Calculations on inward transport of fluorine atoms at the (110)-oriented molybdenum surface (the most weakly bound atom of an adsorbed layer of 5.3 F atoms/nm² (3 per cell), with the others left on the surface, from its most stable site on the surface to that 2.15 to 4.3 Å deep) with r2SCAN+rVV10 on rescaled rev-vdW-DF2 geometries (remark: not checked against measurements; the saddle leads to a state with another adatom moved) yield an overall activation energy (no ZPE) of 6.03 eV.
Calculations on gaseous Li (name: lithium atom) with ωB97M-V//ωB97X-D3(BJ) (remark: not checked against measurements) yield an AIE of 5.35 eV.
Calculations on Si(100)-(2×1) with one OH and one H on each dimer (OH all on the same side of the row) and adsorbed SiH₃Cl (adsorbed without dissociation, 0.85/nm²) with r2SCAN+rVV10 yield a net charge of the adsorbed species by Bader partitioning of 0.00 e and a vacuum-level change caused by the adsorbate of 0.21 eV.
With r2SCAN+rVV10, we obtain for an In₂S₃ monolayer (α-In₂Se₃ prototype) (ε_biaxial = -4%, optimised from a polar initial guess, 4-coordinated metal side down and 6-coordinated side up) (remark: not checked against measurements; another form is lower than the polar one) a length of the shortest In–S bond at the 4-coordinated In site of 2.38 angstrom, a max d(In-S) for CN(In) = 4 of 2.48 angstrom, a length of the shortest In–S bond at the 6-coordinated In site of 2.50 angstrom and a max d(In-S) for CN(In) = 6 of 2.72 angstrom.